compound, symmetry, system, theory, result
LaOBiS2, P4/nmm, -, PBE+D3(BJ), atomic volume 22 Å^3/atom
BiSbTe3, -, "Sn substituting for Bi in a sheet, 1 in 4", LAK, work function 5.1 eV
rhombohedral N2 Si1 Zn1, "R3m, rhombohedral", "(11-20) face, 6.1 Å slab", HSE06@PBE, calculated electronic band gap 2.8 eV
GeIn3SbSe7, P3m1, "neutral Ge-on-In antisite (site 2 of 3), 36-atom cell, from the pure elements", rVV10, defect formation enthalpy ΔHf 0.9 eV
As2 O1 Sr4, -, "(100)-oriented film, ~7 Å thick, indexed on the ordered crystal's axes", PBE+D3, work function 2.8 eV
AuSn4, -, "(001) film, about 10 Å thick, with Sb for the outermost Sn", DFT (PBE), electronic density of states near the Fermi level (within about 0.2 eV) 0.408 states/eV per atom
Ga4TeSe3, P3m1, -, PBE+D3(BJ), a 3.853 Å; length of lattice vector c 16.22 Å
MgSn2O5, Cmcm, "(001) surface, 10.2 Å film", DFT (PBEsol), E_surf 1.7 J/m2